## NiPt3GeSi3 [Pm], -3.6% biaxial strain in the (010) plane
PBEsol+SOC results
electronic density of states near the Fermi level (within about 0.2 eV): 0.295 states/eV per atom

## anti-CdI2-type Ti2O [P-3m1], +1.5% biaxial strain in the (0001) plane, other dimensions held
DFT (LDA) results
electronic density of states near the Fermi level (within about 0.2 eV): 0.366 states/eV per atom
E_strained − E_unstrained: 7.652 meV atom⁻¹
mean biaxial stress (tension positive): 6.697 GPa

## AuCuSn2 [Pmma], +3% uniaxial strain along [010]
PBE+rVV10L results
electronic density of states near the Fermi level (within about 0.2 eV): 0.372 states/eV per atom

## Ni₂PdPtSi₄ [Pm], ε_[010] = +1.5%, uniaxial
DFT-PBE results
electronic density of states near the Fermi level (within about 0.2 eV): 0.234 states/eV per atom

## Nb2Se5 [I4/mmm], at 6 GPa
optB86b-vdW results
electronic density of states near the Fermi level (within about 0.2 eV): 0.709 states/eV per atom

## WMoN₂ [P3̄m1], ε_[0001] = -3.6%, uniaxial
DFT (LDA) results
electronic density of states near the Fermi level (within about 0.2 eV): 0.425 states/eV per atom
mean magnitude of the group velocity on the Fermi surface: 7.259 10⁵ m/s

## GaIn₂Lu [P4/mmm], ε_[100] = +1.6%, uniaxial
DFT-PBEsol results
electronic density of states near the Fermi level (within about 0.2 eV): 0.394 states/eV per atom
mean magnitude of the group velocity on the Fermi surface: 7.526 10⁵ m/s
uniaxial normal stress (compression negative): 1.365 GPa

## FeZnSe₂ [P4̄m2]
DFT-PBE results
remark: not the ground state
electronic density of states near the Fermi level (within about 0.2 eV): 0.789 states/eV per atom
mean magnitude of the group velocity on the Fermi surface: 1.496 10⁵ m/s
spin polarization near EF: -84.31 %
max. atomic spin moment ms: 3.121 Bohr magnetons

## TaNbMo2P4 [Pmm2]
WC results
electronic density of states near the Fermi level (within about 0.2 eV): 0.374 states/eV per atom

## nickel subsulphide (Ni₃S₂) [R32], (0001) biaxial strain, ε = +1.5%
LDA (VWN) results
electronic density of states near the Fermi level (within about 0.2 eV): 0.424 states/eV per atom

## Nb₂BiKO₆ [P4/mmm]
SCAN results
electronic density of states near the Fermi level (within about 0.2 eV): 0.427 states/eV per atom

## Ga₃Pd₇ [C2/m]
r2SCAN+D3(BJ)-ATM results
electronic density of states near the Fermi level (within about 0.2 eV): 0.273 states/eV per atom